Computed values

C7H3F2P (space group P21/m) was studied in rVV10, where its lowest optical phonon at the zone centre (negative if imaginary) equals 38.33 cm⁻¹.
CuCd5 (space group P4/mmm) was studied in PBEsol, where its lowest optical phonon at the zone centre (negative if imaginary) equals 26.23 cm⁻¹.
Within SevenNet-0 (machine-learned potential), MgGeN2 (space group R-3m) is found to have a lowest optical phonon at the zone centre (negative if imaginary) of 160.0 cm⁻¹.
Within PBEsol, Ba2SH2 (space group I4/mmm) is found to have a lowest optical phonon at the zone centre (negative if imaginary) of 69.97 cm⁻¹, a mean electronic relative permittivity of 5.187, an onset of strong absorption (10 per μm) of 3.054 eV, a reflectance at 589 nm of 19.33 %, a refractive index at 589 nm of 2.569 and an extinction coefficient at 589 nm of 0.001.
InTlPt4Hf4Sb2 (space group I-4) was studied in PET-OMat-S (machine-learned potential), where its lowest optical phonon at the zone centre (negative if imaginary) equals 78.83 cm⁻¹.
C4H3N3 (space group Pc) was studied in HSE06+D3(BJ), where its lowest optical phonon at the zone centre (negative if imaginary) equals 62.48 cm⁻¹.
Within SevenNet-l3i5 (machine-learned potential), Al2Co2PtFeTi2 (space group P-4m2) is found to have a lowest optical phonon at the zone centre (negative if imaginary) of 79.13 cm⁻¹.
NaCs3S4 (space group Immm) was studied in PBEsol, where its lowest optical phonon at the zone centre (negative if imaginary) equals 42.15 cm⁻¹.
SnZnNa2Cl6 (space group R3) was studied in PBEsol, where its lowest optical phonon at the zone centre (negative if imaginary) equals 71.11 cm⁻¹.
Within rVV10, C3H6N8 (space group P-1) is found to have a lowest optical phonon at the zone centre (negative if imaginary) of 51.52 cm⁻¹.
Within r2SCAN, C4H12Cl2CoN20 (space group P4nc) is found to have a lowest optical phonon at the zone centre (negative if imaginary) of 48.42 cm⁻¹.
Within PBEsol, Bi2MgO6 (space group C2/m) is found to have a lowest optical phonon at the zone centre (negative if imaginary) of -115.3 cm⁻¹, a reflectance at 589 nm of 23.25 %, an extinction coefficient at 589 nm of 0.714, a refractive index at 193 nm of 2.300 and an onset of strong absorption (10 per μm) of 1.730 eV.
C17H13F3O5S (space group P-1) (P = 2 GPa) was studied in HSE06+D3(BJ) (remark: doubtful: the cell isn't fully relaxed), where its lowest optical phonon at the zone centre (negative if imaginary) equals 34.03 cm⁻¹.
Within SevenNet-l3i5+D3(BJ) (machine-learned potential), ZrS2O6 (space group P-3m1) is found to have a lowest optical phonon at the zone centre (negative if imaginary) of -62.43 cm⁻¹.
Within MACE-MPA-0 (machine-learned potential), CdPt2Sc (space group P4/mmm) is found to have a lowest optical phonon at the zone centre (negative if imaginary) of 89.17 cm⁻¹.
Within HSE06, Zn5Zr4Hf (space group P4/mmm) is found to have a lowest optical phonon at the zone centre (negative if imaginary) of 60.53 cm⁻¹.